r2SCAN+rVV10 run on wurtzite ZnS with Mg on 50% of the cation sites, stress-free, one quasi-random Zn24Mg24S48 cell finished: mean Bader charge of Zn = 0.98 e, mean Bader charge of Mg = 1.68 e, mean Bader charge of S = -1.33 e
HSE06 + one-dimensional multiphonon theory run on diamond cubic Si (space group Fd-3m), Se on Si's site next to Te on Si's site, net spin 1 μB at charge +1 and 0 μB at charge 0 (remark: depends on the cell's size; from an extrapolated curve; other routes probably dominate; such values missed their lab check badly, and real capture can be far faster) finished: direct multiphonon capture cross-section at 300 K (electron capture at charge +1) = 4.3e-15 cm², direct multiphonon capture cross-section at 150 K (electron capture at charge +1) = 2.1e-15 cm², direct multiphonon capture cross-section at 450 K (electron capture at charge +1) = 6.9e-15 cm², direct multiphonon capture coefficient at 300 K (electron capture at charge +1) = 9e-08 cm³/s, activation energy of the capture cross-section near 300 K (electron capture at charge +1) = 0.03 eV